Relaxed structures from a DFT study of an ordered alloy with B on 1 of 8 In sites in InP (F-43m); neutral In7BP8 cell of symmetry F-43m, in tension along [111]

They can include metastable forms, forms that only their symmetry keeps from distorting, and reference structures, such as a clean host or a free molecule. Many lattices were held, and may come from another functional.

The crystal with its guest (In7BP8), relaxed in r2SCAN with its tensile strain held at 1% and its other strains free:
{"group": "R3m", "cell": {"a": 8.109, "c": 20.106}, "sites": [["B", "3a", 0, 0, 0.9996], ["In", "3a", 0, 0, 0.5004], ["In", "9b", 0.0014, 0.5007, 0.0001], ["In", "9b", 0.1676, 0.3352, 0.834], ["P", "3a", 0, 0, 0.1076], ["P", "3a", 0, 0, 0.6245], ["P", "9b", 0.0002, 0.5001, 0.1248], ["P", "9b", 0.0452, 0.5226, 0.6304]]}

The crystal with its guest (In7BP8), relaxed in r2SCAN with its tensile strain held at 2.5% and its other strains free:
{"group": "R3m", "cell": {"a": 8.083, "c": 20.404}, "sites": [["B", "3a", 0, 0, 0.9987], ["In", "3a", 0, 0, 0.5009], ["In", "9b", 0.0009, 0.5005, 0.0008], ["In", "9b", 0.1679, 0.3357, 0.8343], ["P", "3a", 0, 0, 0.1074], ["P", "3a", 0, 0, 0.6239], ["P", "9b", 0, 0.5, 0.1244], ["P", "9b", 0.0451, 0.5226, 0.6301]]}

The crystal with its guest (In7BP8), relaxed in r2SCAN with its tensile strain held at 7.5% and its other strains free:
{"group": "R3m", "cell": {"a": 8.032, "c": 21.4}, "sites": [["B", "3a", 0, 0, 0.9753], ["In", "3a", 0, 0, 0.4962], ["In", "9b", 0.1683, 0.3367, 0.8391], ["In", "9b", 0.1715, 0.3429, 0.3361], ["P", "3a", 0, 0, 0.1271], ["P", "3a", 0, 0, 0.6177], ["P", "9b", 0.048, 0.524, 0.6292], ["P", "9b", 0.1698, 0.3396, 0.4568]]}

The crystal with its guest (In7BP8), relaxed in r2SCAN with its tensile strain held at 3.75% and its other strains free:
{"group": "R3m", "cell": {"a": 8.063, "c": 20.653}, "sites": [["B", "3a", 0, 0, 0.0026], ["In", "3a", 0, 0, 0.4989], ["In", "9b", 0.0029, 0.5014, 0.4987], ["In", "9b", 0.1669, 0.3337, 0.3319], ["P", "3a", 0, 0, 0.3767], ["P", "3a", 0, 0, 0.8923], ["P", "9b", 0.0002, 0.5001, 0.8758], ["P", "9b", 0.1892, 0.3784, 0.7034]]}

The crystal with its guest (In7BP8), relaxed in r2SCAN with its tensile strain held at 4.37% and its other strains free:
{"group": "R3m", "cell": {"a": 8.054, "c": 20.776}, "sites": [["B", "3a", 0, 0, 0.9963], ["In", "3a", 0, 0, 0.5012], ["In", "9b", 0.1667, 0.3334, 0.335], ["In", "9b", 0.1683, 0.3366, 0.8348], ["P", "3a", 0, 0, 0.1083], ["P", "3a", 0, 0, 0.623], ["P", "9b", 0.045, 0.5225, 0.6298], ["P", "9b", 0.1669, 0.3338, 0.4574]]}

The crystal with its guest (In7BP8), relaxed in r2SCAN with its tensile strain held at 6.25% and its other strains free:
{"group": "R3m", "cell": {"a": 8.044, "c": 21.151}, "sites": [["B", "3a", 0, 0, 0.0228], ["In", "3a", 0, 0, 0.5038], ["In", "9b", 0.0038, 0.5019, 0.4946], ["In", "9b", 0.0087, 0.5043, 0.9975], ["P", "3a", 0, 0, 0.3819], ["P", "3a", 0, 0, 0.8746], ["P", "9b", 0.0059, 0.5029, 0.8763], ["P", "9b", 0.1907, 0.3815, 0.7038]]}

The crystal with its guest (In7BP8), relaxed in r2SCAN with its tensile strain held at 5.63% and its other strains free:
{"group": "R3m", "cell": {"a": 8.049, "c": 21.027}, "sites": [["B", "3a", 0, 0, 0.9792], ["In", "3a", 0, 0, 0.4965], ["In", "9b", 0.1687, 0.3374, 0.8382], ["In", "9b", 0.1706, 0.3412, 0.3357], ["P", "3a", 0, 0, 0.1234], ["P", "3a", 0, 0, 0.6185], ["P", "9b", 0.0479, 0.5239, 0.6297], ["P", "9b", 0.1694, 0.3388, 0.4572]]}

The crystal with its guest (In7BP8), relaxed in r2SCAN with its tensile strain held at 5.32% and its other strains free:
{"group": "R3m", "cell": {"a": 8.051, "c": 20.966}, "sites": [["B", "3a", 0, 0, 0.02], ["In", "3a", 0, 0, 0.5034], ["In", "9b", 0.0045, 0.5022, 0.4953], ["In", "9b", 0.0076, 0.5038, 0.9978], ["P", "3a", 0, 0, 0.3812], ["P", "3a", 0, 0, 0.8776], ["P", "9b", 0.0054, 0.5027, 0.876], ["P", "9b", 0.1906, 0.3811, 0.7035]]}

The crystal with its guest (In7BP8), relaxed in r2SCAN with its tensile strain held at 5% and its other strains free:
{"group": "R3m", "cell": {"a": 8.044, "c": 20.902}, "sites": [["B", "3a", 0, 0, 0.9942], ["In", "3a", 0, 0, 0.5007], ["In", "9b", 0.1672, 0.3345, 0.3353], ["In", "9b", 0.1685, 0.337, 0.8352], ["P", "3a", 0, 0, 0.1097], ["P", "3a", 0, 0, 0.6223], ["P", "9b", 0.0453, 0.5226, 0.6298], ["P", "9b", 0.1673, 0.3345, 0.4573]]}

The crystal with its guest (In7BP8), relaxed in r2SCAN with its tensile strain held at 7.82% and its other strains free:
{"group": "R3m", "cell": {"a": 8.027, "c": 21.463}, "sites": [["B", "3a", 0, 0, 0.0252], ["In", "3a", 0, 0, 0.5036], ["In", "9b", 0.0034, 0.5017, 0.4941], ["In", "9b", 0.0098, 0.5049, 0.9971], ["P", "3a", 0, 0, 0.3823], ["P", "3a", 0, 0, 0.8724], ["P", "9b", 0.0063, 0.5032, 0.8767], ["P", "9b", 0.1907, 0.3813, 0.7042]]}

The crystal with its guest (In7BP8), relaxed in r2SCAN with its tensile strain held at 10.32% and its other strains free:
{"group": "R3m", "cell": {"a": 8.005, "c": 21.961}, "sites": [["B", "3a", 0, 0, 0.0275], ["In", "3a", 0, 0, 0.5037], ["In", "9b", 0.0021, 0.501, 0.4935], ["In", "9b", 0.0109, 0.5054, 0.9966], ["P", "3a", 0, 0, 0.383], ["P", "3a", 0, 0, 0.8696], ["P", "9b", 0.0068, 0.5034, 0.8771], ["P", "9b", 0.1904, 0.3809, 0.7049]]}

The crystal with its guest (In7BP8), relaxed in r2SCAN with its tensile strain held at 12.82% and its other strains free:
{"group": "R3m", "cell": {"a": 7.987, "c": 22.459}, "sites": [["B", "3a", 0, 0, 0.9708], ["In", "3a", 0, 0, 0.4962], ["In", "9b", 0.1667, 0.3333, 0.8404], ["In", "9b", 0.1726, 0.3453, 0.3368], ["P", "3a", 0, 0, 0.1336], ["P", "3a", 0, 0, 0.6168], ["P", "9b", 0.0474, 0.5237, 0.6279], ["P", "9b", 0.1702, 0.3405, 0.4557]]}

The crystal with its guest (In7BP8), relaxed in r2SCAN with its tensile strain held at 15.32% and its other strains free:
{"group": "R3m", "cell": {"a": 7.969, "c": 22.956}, "sites": [["B", "3a", 0, 0, 0.9699], ["In", "3a", 0, 0, 0.4957], ["In", "9b", 0.0015, 0.5007, 0.5075], ["In", "9b", 0.1729, 0.3459, 0.3367], ["P", "3a", 0, 0, 0.1362], ["P", "3a", 0, 0, 0.6167], ["P", "9b", 0.0469, 0.5234, 0.6275], ["P", "9b", 0.1705, 0.3411, 0.4555]]}

The crystal with its guest (In7BP8), relaxed in r2SCAN with its tensile strain held at 17.82% and its other strains free:
{"group": "R3m", "cell": {"a": 7.956, "c": 23.454}, "sites": [["B", "3a", 0, 0, 0.9698], ["In", "3a", 0, 0, 0.4949], ["In", "9b", 0.0024, 0.5012, 0.5076], ["In", "9b", 0.1731, 0.3463, 0.3365], ["P", "3a", 0, 0, 0.1378], ["P", "3a", 0, 0, 0.6168], ["P", "9b", 0.0466, 0.5233, 0.6274], ["P", "9b", 0.1709, 0.3417, 0.4554]]}

The crystal with its guest (In7BP8), relaxed in r2SCAN with its tensile strain held at 22.82% and its other strains free:
{"group": "R3m", "cell": {"a": 7.951, "c": 24.449}, "sites": [["B", "3a", 0, 0, 0.9702], ["In", "3a", 0, 0, 0.4902], ["In", "9b", 0.0065, 0.5033, 0.5077], ["In", "9b", 0.1736, 0.3471, 0.3346], ["P", "3a", 0, 0, 0.1437], ["P", "3a", 0, 0, 0.6173], ["P", "9b", 0.0468, 0.5234, 0.628], ["P", "9b", 0.1722, 0.3444, 0.4559]]}

The crystal with its guest (In7BP8), relaxed in r2SCAN with its tensile strain held at 25.32% and its other strains free:
{"group": "R3m", "cell": {"a": 7.958, "c": 24.947}, "sites": [["B", "3a", 0, 0, 0.9711], ["In", "3a", 0, 0, 0.4863], ["In", "9b", 0.0082, 0.5041, 0.5076], ["In", "9b", 0.1734, 0.3468, 0.3329], ["P", "3a", 0, 0, 0.1469], ["P", "3a", 0, 0, 0.6186], ["P", "9b", 0.0474, 0.5237, 0.6287], ["P", "9b", 0.1732, 0.3464, 0.4566]]}

The crystal with its guest (In7BP8), relaxed in r2SCAN with its tensile strain held at 20.32% and its other strains free:
{"group": "R3m", "cell": {"a": 7.95, "c": 23.952}, "sites": [["B", "3a", 0, 0, 0.9698], ["In", "3a", 0, 0, 0.493], ["In", "9b", 0.0045, 0.5022, 0.5076], ["In", "9b", 0.1734, 0.3467, 0.3358], ["P", "3a", 0, 0, 0.1406], ["P", "3a", 0, 0, 0.6171], ["P", "9b", 0.0466, 0.5233, 0.6275], ["P", "9b", 0.1715, 0.3429, 0.4555]]}

The crystal with its guest (In7BP8), relaxed in r2SCAN with its tensile strain held at 21.37% and its other strains free:
{"group": "R3m", "cell": {"a": 7.949, "c": 24.161}, "sites": [["B", "3a", 0, 0, 0.03], ["In", "3a", 0, 0, 0.5081], ["In", "9b", 0.0136, 0.5068, 0.998], ["In", "9b", 0.1693, 0.3386, 0.8257], ["P", "3a", 0, 0, 0.3827], ["P", "3a", 0, 0, 0.8581], ["P", "9b", 0.0101, 0.5051, 0.8777], ["P", "9b", 0.19, 0.38, 0.7057]]}

The crystal with its guest (In7BP8), relaxed in PBEsol with its tensile strain held at 1% and its other strains free:
{"group": "R3m", "cell": {"a": 8.065, "c": 20.0}, "sites": [["B", "3a", 0, 0, 0.0003], ["In", "3a", 0, 0, 0.4995], ["In", "9b", 0.0026, 0.5013, 0.4991], ["In", "9b", 0.1678, 0.3356, 0.3334], ["P", "3a", 0, 0, 0.3754], ["P", "3a", 0, 0, 0.893], ["P", "9b", 0, 0.5, 0.8753], ["P", "9b", 0.19, 0.38, 0.7027]]}

The crystal with its guest (In7BP8), relaxed in PBEsol with its tensile strain held at 2.5% and its other strains free:
{"group": "R3m", "cell": {"a": 8.04, "c": 20.297}, "sites": [["B", "3a", 0, 0, 0.9992], ["In", "3a", 0, 0, 0.501], ["In", "9b", 0.0017, 0.5009, 0.0007], ["In", "9b", 0.1681, 0.3363, 0.8345], ["P", "3a", 0, 0, 0.1064], ["P", "3a", 0, 0, 0.624], ["P", "9b", 0.0464, 0.5232, 0.6303], ["P", "9b", 0.1667, 0.3334, 0.4577]]}

The crystal with its guest (In7BP8), relaxed in PBEsol with its tensile strain held at 5% and its other strains free:
{"group": "R3m", "cell": {"a": 8.0, "c": 20.792}, "sites": [["B", "3a", 0, 0, 0.9979], ["In", "3a", 0, 0, 0.5019], ["In", "9b", 0.001, 0.5005, 0.0018], ["In", "9b", 0.1685, 0.3371, 0.8348], ["P", "3a", 0, 0, 0.106], ["P", "3a", 0, 0, 0.6231], ["P", "9b", 0.046, 0.523, 0.6299], ["P", "9b", 0.1667, 0.3335, 0.4572]]}

The crystal with its guest (In7BP8), relaxed in PBEsol with its tensile strain held at 7.5% and its other strains free:
{"group": "R3m", "cell": {"a": 7.984, "c": 21.287}, "sites": [["B", "3a", 0, 0, 0.9784], ["In", "3a", 0, 0, 0.4965], ["In", "9b", 0.1689, 0.3377, 0.839], ["In", "9b", 0.1709, 0.3418, 0.3361], ["P", "3a", 0, 0, 0.1235], ["P", "3a", 0, 0, 0.6177], ["P", "9b", 0.0474, 0.5237, 0.6294], ["P", "9b", 0.17, 0.3399, 0.4568]]}

The crystal with its guest (In7BP8), relaxed in PBEsol with its tensile strain held at 3.75% and its other strains free:
{"group": "R3m", "cell": {"a": 8.019, "c": 20.544}, "sites": [["B", "3a", 0, 0, 0.9985], ["In", "3a", 0, 0, 0.5014], ["In", "9b", 0.0015, 0.5007, 0.0012], ["In", "9b", 0.1684, 0.3368, 0.8347], ["P", "3a", 0, 0, 0.1062], ["P", "3a", 0, 0, 0.6235], ["P", "9b", 0.0462, 0.5231, 0.6301], ["P", "9b", 0.1667, 0.3335, 0.4574]]}

The crystal with its guest (In7BP8), relaxed in PBEsol with its tensile strain held at 4.37% and its other strains free:
{"group": "R3m", "cell": {"a": 8.009, "c": 20.667}, "sites": [["B", "3a", 0, 0, 0.998], ["In", "3a", 0, 0, 0.5016], ["In", "9b", 0.0012, 0.5006, 0.0015], ["In", "9b", 0.1685, 0.337, 0.8348], ["P", "3a", 0, 0, 0.1062], ["P", "3a", 0, 0, 0.6233], ["P", "9b", 0.0461, 0.5231, 0.63], ["P", "9b", 0.1668, 0.3335, 0.4573]]}

The crystal with its guest (In7BP8), relaxed in PBEsol with its tensile strain held at 6.25% and its other strains free:
{"group": "R3m", "cell": {"a": 7.983, "c": 21.039}, "sites": [["B", "3a", 0, 0, 0.9957], ["In", "3a", 0, 0, 0.502], ["In", "9b", 0.0002, 0.5001, 0.0023], ["In", "9b", 0.1689, 0.3378, 0.8352], ["P", "3a", 0, 0, 0.1071], ["P", "3a", 0, 0, 0.6226], ["P", "9b", 0.046, 0.523, 0.6297], ["P", "9b", 0.167, 0.3339, 0.457]]}

The crystal with its guest (In7BP8), relaxed in PBEsol with its tensile strain held at 6.88% and its other strains free:
{"group": "R3m", "cell": {"a": 7.988, "c": 21.164}, "sites": [["B", "3a", 0, 0, 0.9804], ["In", "3a", 0, 0, 0.4966], ["In", "9b", 0.1691, 0.3382, 0.8387], ["In", "9b", 0.1706, 0.3412, 0.336], ["P", "3a", 0, 0, 0.1214], ["P", "3a", 0, 0, 0.618], ["P", "9b", 0.0473, 0.5236, 0.6296], ["P", "9b", 0.1698, 0.3396, 0.457]]}

The crystal with its guest (In7BP8), relaxed in PBEsol with its tensile strain held at 6.57% and its other strains free:
{"group": "R3m", "cell": {"a": 7.978, "c": 21.103}, "sites": [["B", "3a", 0, 0, 0.9946], ["In", "3a", 0, 0, 0.5013], ["In", "9b", 0.1671, 0.3341, 0.3358], ["In", "9b", 0.169, 0.338, 0.8355], ["P", "3a", 0, 0, 0.1082], ["P", "3a", 0, 0, 0.6219], ["P", "9b", 0.0459, 0.523, 0.6297], ["P", "9b", 0.1673, 0.3347, 0.457]]}

The crystal with its guest (In7BP8), relaxed in PBEsol with its tensile strain held at 9.38% and its other strains free:
{"group": "R3m", "cell": {"a": 7.968, "c": 21.659}, "sites": [["B", "3a", 0, 0, 0.9747], ["In", "3a", 0, 0, 0.4964], ["In", "9b", 0.1684, 0.3368, 0.8399], ["In", "9b", 0.1715, 0.3431, 0.3366], ["P", "3a", 0, 0, 0.1267], ["P", "3a", 0, 0, 0.6169], ["P", "9b", 0.0472, 0.5236, 0.6289], ["P", "9b", 0.1703, 0.3406, 0.4564]]}

The crystal with its guest (In7BP8), relaxed in PBEsol with its tensile strain held at 11.88% and its other strains free:
{"group": "R3m", "cell": {"a": 7.944, "c": 22.154}, "sites": [["B", "3a", 0, 0, 0.9722], ["In", "3a", 0, 0, 0.4962], ["In", "9b", 0.1676, 0.3352, 0.8407], ["In", "9b", 0.1722, 0.3445, 0.3369], ["P", "3a", 0, 0, 0.1302], ["P", "3a", 0, 0, 0.6164], ["P", "9b", 0.0468, 0.5234, 0.6282], ["P", "9b", 0.1707, 0.3413, 0.4559]]}

The crystal with its guest (In7BP8), relaxed in PBEsol with its tensile strain held at 14.38% and its other strains free:
{"group": "R3m", "cell": {"a": 7.927, "c": 22.649}, "sites": [["B", "3a", 0, 0, 0.0296], ["In", "3a", 0, 0, 0.504], ["In", "9b", 0.0121, 0.5061, 0.9965], ["In", "9b", 0.1669, 0.3337, 0.8253], ["P", "3a", 0, 0, 0.3838], ["P", "3a", 0, 0, 0.8662], ["P", "9b", 0.0085, 0.5042, 0.8779], ["P", "9b", 0.1901, 0.3803, 0.7058]]}

The crystal with its guest (In7BP8), relaxed in PBEsol with its tensile strain held at 16.88% and its other strains free:
{"group": "R3m", "cell": {"a": 7.911, "c": 23.144}, "sites": [["B", "3a", 0, 0, 0.0307], ["In", "3a", 0, 0, 0.5047], ["In", "9b", 0.0128, 0.5064, 0.9967], ["In", "9b", 0.1678, 0.3356, 0.8248], ["P", "3a", 0, 0, 0.384], ["P", "3a", 0, 0, 0.8631], ["P", "9b", 0.0093, 0.5046, 0.8781], ["P", "9b", 0.1899, 0.3798, 0.7062]]}

The crystal with its guest (In7BP8), relaxed in PBEsol with its tensile strain held at 19.38% and its other strains free:
{"group": "R3m", "cell": {"a": 7.898, "c": 23.639}, "sites": [["B", "3a", 0, 0, 0.031], ["In", "3a", 0, 0, 0.5054], ["In", "9b", 0.0131, 0.5066, 0.997], ["In", "9b", 0.1682, 0.3364, 0.8247], ["P", "3a", 0, 0, 0.3837], ["P", "3a", 0, 0, 0.862], ["P", "9b", 0.01, 0.505, 0.878], ["P", "9b", 0.1896, 0.3792, 0.7063]]}

The crystal with its guest (In7BP8), relaxed in PBEsol with its tensile strain held at 24.38% and its other strains free:
{"group": "R3m", "cell": {"a": 7.889, "c": 24.629}, "sites": [["B", "3a", 0, 0, 0.031], ["In", "3a", 0, 0, 0.5098], ["In", "9b", 0.0136, 0.5068, 0.9994], ["In", "9b", 0.1705, 0.341, 0.824], ["P", "3a", 0, 0, 0.3834], ["P", "3a", 0, 0, 0.8554], ["P", "9b", 0.0131, 0.5065, 0.8772], ["P", "9b", 0.19, 0.3799, 0.7063]]}

The crystal with its guest (In7BP8), relaxed in PBEsol with its tensile strain held at 21.88% and its other strains free:
{"group": "R3m", "cell": {"a": 7.891, "c": 24.134}, "sites": [["B", "3a", 0, 0, 0.9689], ["In", "3a", 0, 0, 0.4924], ["In", "9b", 0.0056, 0.5028, 0.5091], ["In", "9b", 0.1734, 0.3469, 0.3354], ["P", "3a", 0, 0, 0.1416], ["P", "3a", 0, 0, 0.6163], ["P", "9b", 0.0463, 0.5231, 0.627], ["P", "9b", 0.1725, 0.3449, 0.4555]]}

The crystal with its guest (In7BP8), relaxed in RPBE with its tensile strain held at 1% and its other strains free:
{"group": "R3m", "cell": {"a": 8.252, "c": 20.456}, "sites": [["B", "3a", 0, 0, 0.0003], ["In", "3a", 0, 0, 0.4996], ["In", "9b", 0.0013, 0.5006, 0.4995], ["In", "9b", 0.1672, 0.3343, 0.3331], ["P", "3a", 0, 0, 0.3755], ["P", "3a", 0, 0, 0.8931], ["P", "9b", 0.1669, 0.3339, 0.2085], ["P", "9b", 0.1902, 0.3804, 0.7026]]}

The crystal with its guest (In7BP8), relaxed in RPBE with its tensile strain held at 2.5% and its other strains free:
{"group": "R3m", "cell": {"a": 8.228, "c": 20.76}, "sites": [["B", "3a", 0, 0, 0.9988], ["In", "3a", 0, 0, 0.501], ["In", "9b", 0.0006, 0.5003, 0.0008], ["In", "9b", 0.1675, 0.335, 0.834], ["P", "3a", 0, 0, 0.1068], ["P", "3a", 0, 0, 0.624], ["P", "9b", 0.0005, 0.5003, 0.1245], ["P", "9b", 0.0471, 0.5236, 0.6305]]}

The crystal with its guest (In7BP8), relaxed in RPBE with its tensile strain held at 5% and its other strains free:
{"group": "R3m", "cell": {"a": 8.209, "c": 21.266}, "sites": [["B", "3a", 0, 0, 0.0229], ["In", "3a", 0, 0, 0.5046], ["In", "9b", 0.0037, 0.5019, 0.495], ["In", "9b", 0.0094, 0.5047, 0.998], ["P", "3a", 0, 0, 0.3818], ["P", "3a", 0, 0, 0.8743], ["P", "9b", 0.0058, 0.5029, 0.8759], ["P", "9b", 0.1924, 0.3848, 0.7033]]}

The crystal with its guest (In7BP8), relaxed in RPBE with its tensile strain held at 1.75% and its other strains free:
{"group": "R3m", "cell": {"a": 8.24, "c": 20.608}, "sites": [["B", "3a", 0, 0, 0.9992], ["In", "3a", 0, 0, 0.5007], ["In", "9b", 0.0007, 0.5004, 0.0006], ["In", "9b", 0.1674, 0.3348, 0.8339], ["P", "3a", 0, 0, 0.1069], ["P", "3a", 0, 0, 0.6242], ["P", "9b", 0.0005, 0.5003, 0.1247], ["P", "9b", 0.0471, 0.5235, 0.6306]]}

The crystal with its guest (In7BP8), relaxed in RPBE with its tensile strain held at 2.13% and its other strains free:
{"group": "R3m", "cell": {"a": 8.233, "c": 20.685}, "sites": [["B", "3a", 0, 0, 0.9989], ["In", "3a", 0, 0, 0.5008], ["In", "9b", 0.0006, 0.5003, 0.0007], ["In", "9b", 0.1674, 0.3349, 0.834], ["P", "3a", 0, 0, 0.107], ["P", "3a", 0, 0, 0.624], ["P", "9b", 0.0005, 0.5002, 0.1246], ["P", "9b", 0.0472, 0.5236, 0.6305]]}

The crystal with its guest (In7BP8), relaxed in RPBE with its tensile strain held at 3.75% and its other strains free:
{"group": "R3m", "cell": {"a": 8.208, "c": 21.013}, "sites": [["B", "3a", 0, 0, 0.9976], ["In", "3a", 0, 0, 0.5012], ["In", "9b", 0.0001, 0.5, 0.0014], ["In", "9b", 0.1677, 0.3354, 0.8342], ["P", "3a", 0, 0, 0.1072], ["P", "3a", 0, 0, 0.6235], ["P", "9b", 0.0003, 0.5002, 0.1243], ["P", "9b", 0.0473, 0.5236, 0.6303]]}

The crystal with its guest (In7BP8), relaxed in RPBE with its tensile strain held at 3.12% and its other strains free:
{"group": "R3m", "cell": {"a": 8.218, "c": 20.885}, "sites": [["B", "3a", 0, 0, 0.0018], ["In", "3a", 0, 0, 0.4989], ["In", "9b", 0.0019, 0.5009, 0.4992], ["In", "9b", 0.1668, 0.3337, 0.3322], ["P", "3a", 0, 0, 0.3763], ["P", "3a", 0, 0, 0.8929], ["P", "9b", 0.1669, 0.3337, 0.209], ["P", "9b", 0.1903, 0.3806, 0.703]]}

The crystal with its guest (In7BP8), relaxed in RPBE with its tensile strain held at 4.69% and its other strains free:
{"group": "R3m", "cell": {"a": 8.211, "c": 21.203}, "sites": [["B", "3a", 0, 0, 0.0224], ["In", "3a", 0, 0, 0.5044], ["In", "9b", 0.004, 0.502, 0.4951], ["In", "9b", 0.009, 0.5045, 0.998], ["P", "3a", 0, 0, 0.3815], ["P", "3a", 0, 0, 0.8749], ["P", "9b", 0.0055, 0.5028, 0.8758], ["P", "9b", 0.1923, 0.3846, 0.7034]]}

The crystal with its guest (In7BP8), relaxed in RPBE with its tensile strain held at 4.37% and its other strains free:
{"group": "R3m", "cell": {"a": 8.2, "c": 21.138}, "sites": [["B", "3a", 0, 0, 0.9961], ["In", "3a", 0, 0, 0.5011], ["In", "9b", 0.167, 0.3339, 0.335], ["In", "9b", 0.168, 0.3359, 0.8345], ["P", "3a", 0, 0, 0.1082], ["P", "3a", 0, 0, 0.6231], ["P", "9b", 0.0474, 0.5237, 0.6302], ["P", "9b", 0.1667, 0.3334, 0.4575]]}

The crystal with its guest (In7BP8), relaxed in RPBE with its tensile strain held at 7.19% and its other strains free:
{"group": "R3m", "cell": {"a": 8.19, "c": 21.709}, "sites": [["B", "3a", 0, 0, 0.9738], ["In", "3a", 0, 0, 0.4956], ["In", "9b", 0.1681, 0.3362, 0.8392], ["In", "9b", 0.1719, 0.3439, 0.3359], ["P", "3a", 0, 0, 0.1291], ["P", "3a", 0, 0, 0.6176], ["P", "9b", 0.0513, 0.5256, 0.6292], ["P", "9b", 0.1698, 0.3396, 0.457]]}

The crystal with its guest (In7BP8), relaxed in RPBE with its tensile strain held at 9.69% and its other strains free:
{"group": "R3m", "cell": {"a": 8.169, "c": 22.216}, "sites": [["B", "3a", 0, 0, 0.0282], ["In", "3a", 0, 0, 0.5043], ["In", "9b", 0.0017, 0.5008, 0.4935], ["In", "9b", 0.0116, 0.5058, 0.997], ["P", "3a", 0, 0, 0.3827], ["P", "3a", 0, 0, 0.8681], ["P", "9b", 0.0068, 0.5034, 0.8769], ["P", "9b", 0.1921, 0.3843, 0.7048]]}

The crystal with its guest (In7BP8), relaxed in RPBE with its tensile strain held at 12.19% and its other strains free:
{"group": "R3m", "cell": {"a": 8.153, "c": 22.722}, "sites": [["B", "3a", 0, 0, 0.0298], ["In", "3a", 0, 0, 0.5047], ["In", "9b", 0.0002, 0.5001, 0.493], ["In", "9b", 0.0125, 0.5063, 0.9969], ["P", "3a", 0, 0, 0.383], ["P", "3a", 0, 0, 0.8652], ["P", "9b", 0.0074, 0.5037, 0.8771], ["P", "9b", 0.1922, 0.3843, 0.7054]]}

The crystal with its guest (In7BP8), relaxed in RPBE with its tensile strain held at 14.69% and its other strains free:
{"group": "R3m", "cell": {"a": 8.139, "c": 23.228}, "sites": [["B", "3a", 0, 0, 0.9693], ["In", "3a", 0, 0, 0.4945], ["In", "9b", 0.0015, 0.5007, 0.5074], ["In", "9b", 0.1732, 0.3465, 0.3363], ["P", "3a", 0, 0, 0.1375], ["P", "3a", 0, 0, 0.6169], ["P", "9b", 0.0508, 0.5254, 0.6275], ["P", "9b", 0.1707, 0.3414, 0.456]]}

The crystal with its guest (In7BP8), relaxed in RPBE with its tensile strain held at 17.19% and its other strains free:
{"group": "R3m", "cell": {"a": 8.13, "c": 23.735}, "sites": [["B", "3a", 0, 0, 0.0309], ["In", "3a", 0, 0, 0.5066], ["In", "9b", 0.0136, 0.5068, 0.9974], ["In", "9b", 0.168, 0.336, 0.8257], ["P", "3a", 0, 0, 0.3828], ["P", "3a", 0, 0, 0.8607], ["P", "9b", 0.0089, 0.5044, 0.8773], ["P", "9b", 0.1919, 0.3839, 0.7059]]}

The crystal with its guest (In7BP8), relaxed in RPBE with its tensile strain held at 22.19% and its other strains free:
{"group": "R3m", "cell": {"a": 8.124, "c": 24.747}, "sites": [["B", "3a", 0, 0, 0.97], ["In", "3a", 0, 0, 0.4885], ["In", "9b", 0.0054, 0.5027, 0.5074], ["In", "9b", 0.1737, 0.3473, 0.3343], ["P", "3a", 0, 0, 0.1437], ["P", "3a", 0, 0, 0.6187], ["P", "9b", 0.051, 0.5255, 0.628], ["P", "9b", 0.1724, 0.3449, 0.4567]]}

The crystal with its guest (In7BP8), relaxed in RPBE with its tensile strain held at 19.69% and its other strains free:
{"group": "R3m", "cell": {"a": 8.123, "c": 24.241}, "sites": [["B", "3a", 0, 0, 0.9694], ["In", "3a", 0, 0, 0.4911], ["In", "9b", 0.0041, 0.5021, 0.5076], ["In", "9b", 0.1737, 0.3474, 0.3353], ["P", "3a", 0, 0, 0.1416], ["P", "3a", 0, 0, 0.6178], ["P", "9b", 0.0507, 0.5254, 0.6275], ["P", "9b", 0.1718, 0.3436, 0.4562]]}

The crystal with its guest (In7BP8), relaxed in RPBE with its tensile strain held at 24.69% and its other strains free:
{"group": "R3m", "cell": {"a": 8.131, "c": 25.254}, "sites": [["B", "3a", 0, 0, 0.9713], ["In", "3a", 0, 0, 0.4847], ["In", "9b", 0.0072, 0.5036, 0.5071], ["In", "9b", 0.1733, 0.3466, 0.3324], ["P", "3a", 0, 0, 0.1471], ["P", "3a", 0, 0, 0.62], ["P", "9b", 0.0517, 0.5259, 0.6288], ["P", "9b", 0.1732, 0.3465, 0.4574]]}
